## Ga3AlAs4 (P-4m2)
PBEsol results
remark: without LO-TO splitting
highest zone-center phonon: 376 cm-1